Computed values

According to GGA-PBEsol, trigonal ordered CsYS1.5Te0.5 (P3m1) has a mean atomic volume of 30.0 Å³ per atom.
At the PET-OMat-S (machine-learned potential) level, LaYSb2B2N2 (P4mm) shows a mean atomic volume of 19.1 Å³ per atom.
At the AM05 level, cubic HfCo3B (Pm-3m) shows a mean atomic volume of 11.0 Å³ per atom.
According to r2SCAN+rVV10, Ta3NbCo4Ge4 (P-43m) (+1% uniaxial strain along [110]) has a mean atomic volume of 15.1 Å³ per atom.